DFT results

Au4Ba2Ga3Sb (space group C222), calcium incorporated on the barium sublattice (Ca_Ba), substitution level 1/6 by r²SCAN => near-Fermi-level density of states (DOS, window half-width ≈ 0.4 eV) 0.445 states/eV per atom
Pt3Se4Te2, vanadium incorporated on the platinum sublattice (next to 3 Se and 3 Te) in a sheet, substitution level 1/9 by LDA => total spin magnetic moment of the cell 1 μB, highest spin moment of any atom 1.313 μB
CdF7RbZr (space group Cmcm), aluminum incorporated on the cadmium sublattice (Al_Cd), substitution level 1/4 by HSE06 => calculated largest energy gap near the Fermi level 6.174 eV, calculated energy gap between occupied and unoccupied states 0.000 eV
AsFrH (space group C2/m), neutral fluorine interstitial (F_i), 36-atom host supercell by r²SCAN => maximum change in position of a host atom 0.601 angstrom
Rb2KNbO4 (space group I-42m), neutral K vacancy, 40-atom cell by PBEsol => calculated largest energy gap near the Fermi level 3.587 eV, calculated energy gap between occupied and unoccupied states 0.000 eV
AgS2Y (space group P-42_1m), (001) face, film 4.1 angstroms in thickness by HSE06 => calculated band gap Eg 3.47 eV
La2NbO8Ta (space group P2) by HSE06 => calculated largest energy gap near the Fermi level 5.078 eV, calculated energy gap between occupied and unoccupied states 5.078 eV
NiCO5 (space group P1), neutral O interstitial, 35-atom cell by r2SCAN+rVV10 => highest spin moment of any atom 1.527 μB